- H/Ge(110) at a coverage of one H on every top-layer Ge atom, etch step (*Ge)(*GeH)Ge(OH)2 + H2O(g) + H2O(g) → (*Ge)Ge(OH)3 + *GeH2 + H2O(g) (H2O breaking the Ge-Ge chain bond, with a second H2O as the proton's relay; once the site has reacted with 1 H2O), 1.36 nm² surface cell: HSE06-D3(BJ)//r2SCAN+rVV10 (remark: its k-points omit Γ, so the gap may be too wide; the saddle covers only a later part of the step) calculated electronic band gap of the thin slab in the transition structure, with surface states included 1.70 eV
- Si(100)-(2×1) with a monolayer of hydrogen (one H on every dimerized Si), reaction Si-H* + Ta(NtBu)(NEt2)3 → Si-Ta(NtBu)(NEt2)2* + HNEt2 (ligand exchange on a hydrogen-ended surface), 1.18 nm² supercell: HSE06-D3(BJ)//r2SCAN+rVV10 (remark: its k-points omit Γ, so the gap may be too wide) calculated E_gap (thin slab, incl. surface states, before reaction) 2.12 eV, E_HOMO (slab, vs. vacuum, before reaction) -5.51 eV, energy of the slab's lowest unoccupied state relative to the vacuum level before reaction -3.39 eV, calculated final-state band gap Eg of the thin slab (with surface states, without any gas-phase product) 2.11 eV, vacuum-referenced highest occupied level of the reacted slab once any volatile product has desorbed -4.66 eV, slab LUMO energy relative to vacuum after the reaction step (any gaseous product removed) -2.55 eV
- non-crystalline Al2O3 bearing 7.2 fluorine atoms per nm², etch step *AlF2 + *O + HF(g) + H2O(g) → *AlF2-F + *O-H + H2O(g), where F is shared with Al (HF splitting its H-F bond over AlF2 and O, with H2O as the proton's relay), initial bonded neighbors of the site's Al atom: F 1.65 Å, F 1.72 Å, O 1.79 Å, O 1.82 Å, 1.11 nm² slab cell: HSE06-D3(BJ)//r2SCAN+rVV10 (remark: one patch of a glass that a learned potential made; one site of one small amorphous model; other bonds change too; the surface is metastable, as it has a lower form) calculated electronic gap of the thin product slab (surface states included, no gas-phase products present) 5.63 eV, vacuum-referenced energy of the slab's highest occupied state after reaction and desorption of any volatile product -9.41 eV, lowest unoccupied energy level of the slab relative to vacuum after the reaction step and removal of any gaseous product -3.78 eV
- Si3N4 (amorphous, surface NH2: 4.3 nm⁻², surface NH: 4.3 nm⁻²), etch step (*N)2(*NH)SiF + HF(g) + HF(g) → (*N)2SiF2 + *NH2 + HF(g) (HF breaking the Si-N back bond (to *NH), with a second HF as the proton's relay), 1.16 nm² slab cell, reaction at the Si with starting bonds of 1.61 Å to F and 1.70, 1.78 and 1.82 Å to N, of which the 1.70 Å one is cleaved: HSE06-D3(BJ)//r2SCAN+rVV10 (remark: one patch of a glass that a learned potential made; one site of one small amorphous model; the surface is metastable, as it has a lower form) calculated electronic gap of the starting thin slab model, counting surface states 4.55 eV, HOMO level of the slab before the etch step (E_vac = 0) -5.40 eV, slab LUMO energy vs. vacuum before the reaction step -0.85 eV